Calculated properties

Fe2 Mn2 Pd3 (Imm2); PBEsol (remark: doubtful); electronic density of states near the Fermi level (within about 0.2 eV): 0.956 states/eV per atom; spin polarization P close to the Fermi level: 8.57 %; max. atomic spin moment ms: 2.518 μ_B
Al2 Ni5 Zn1 (Cmmm); r²SCAN; unit-cell edge length a: 6.671 Å; lattice parameter b: 7.352 Å; lattice parameter c: 3.677 Å; calculated density: 7.602 g/cc; average nearest-neighbor distance: 2.447 Å